GaInSe2 in R3m, #160 was studied in GW (G₀W₀@PBE), where its calculated lowest direct band-gap energy E_dir equals 1.110 eV.
Within r²SCAN+rVV10, InGaSSe in P-6m2 (remark: doubtful: it includes the strain energy of another functional's geometry) is found to have an enthalpy of formation of -0.67 eV atom⁻¹.
Within DFT (PBE), Ga2PAs in P3m1, #156 is found to have an atomic volume of 22.2 Å³/atom.
Within optB86b-vdW, Ti2NbMoC4 in P2/m is found to have a density of electronic states g(E) within roughly 0.2 eV on either side of the Fermi level of 0.379 states/eV per atom.
Within LDA+U, RuBiO3 in R3m, #160 (in the BiAlO3 lattice) is found to have a density of electronic states g(E) within roughly 0.2 eV on either side of the Fermi level of 0.672 states/eV per atom.
B2NP in P3m1, #156 (uniaxial strain ε = +1% along [1-100]) was studied in GFN1-xTB (tight binding), where its atomic volume equals 9.0 Å³/atom.
TiZrPb2O6 in Pmm2, #25 ((010) plane strained biaxially by +1.5%, remaining dimensions unchanged) was studied in MACE-MPA-0 (machine-learned potential) (remark: doubtful: it relaxed to a cell whose proportions differ from the given one's by over 8%), where its strain energy Es equals 3.432 meV atom⁻¹ and its direction-averaged in-plane stress σip (positive for tension) equals 2.373 GPa.
fluorite-type GeO2 was studied in rigid-ion Morse (force field), where its total energy with respect to the P3221 structure equals 723.9 meV atom⁻¹.
CdMnSe2 in Pm (+3% biaxial strain in the (100) plane, other dimensions held) was studied in PBE0, where its net magnetization equals 0.00 μB/atom.
Within optB88-vdW, Ta3CN2 in C2/m, #12 is found to have a density of electronic states g(E) within roughly 0.4 eV on either side of the Fermi level of 0.361 states/eV per atom.
Ni5PdFeMn in P4/mmm, #123 (under biaxial strain of -1.6% in the (100) plane) was studied in DFT (PBEsol), where its calculated Eg equals 0.00 eV.
Within DFT (PBEsol), BiAuF4 in Cmmm, #65 is found to have a me* of 0.64 m_0.